First-principles data

When one Hf atom replacing one Si atom at the (5,3)-type triple Shockley SF on (0001) in SiC (silicon carbide) (P6_3mc, #186) (4H polytype, Zhdanov numbers counted towards the Si face, charge 0) is calculated with PBEsol on rescaled r²SCAN geometries (VASP) (remark: not checked against measurements), the ΔE_seg = E(site nearest fault plane) − E(bulk cubic site) is 0.152 eV and the segregation energy at the most favorable site near the fault (relative to the bulk cubic site, negative if bound) is 0.013 eV.

We ran a collision-limit estimate on ωB97M-V//PBE0-D3(BJ) on the gas-phase reaction PdMe2(PMe3)2 → PdMe2(PMe3) + PMe3 (remark: not checked against measurements) and found that its common logarithm of an upper bound on the high-pressure-limit rate constant in s⁻¹ at 200 °C is 4.6, its common logarithm of an upper bound on the high-pressure-limit rate constant in s⁻¹ at 300 °C is 7.3 and its common logarithm of an upper bound on the high-pressure-limit rate constant in s⁻¹ at 400 °C is 9.1.

We ran DFT-PBEsol on hydrogen segregated at the Cu(111)∥Al-terminated wz-AlN(0001) coincidence interface (one solute atom per 0.72 nm², matched at 13:9 surface cells, rotated by 13.9°, AlN strained by -2.2% and -2.2%) (remark: the same calculation in r2SCAN missed its lab check; an idealized interface, with no sites tried inside the AlN; the conductor would break within itself first; includes a transfer of charge that parted faces wouldn't have) and found that its free-surface minus interface segregation energy per solute atom (Rice-Wang, negative = embrittling), with the solute on the AlN fracture surface is -1.01 eV.

We ran rev-vdW-DF2//r²SCAN+rVV10 on the reaction O-H* + SiH3(NSi2H6) → O-SiH3* + disilazane (first ligand exchange) on hydroxylated monoclinic HfO2(-111) surface with terminal and bridging OH densities of 2.3 and 2.3 nm⁻², respectively (1.31 nm² cell) (remark: not checked against measurements; a more strongly bound state lies off this path) and found that its precursor-state adsorption energy before reaction (negative = bound) is -0.80 eV.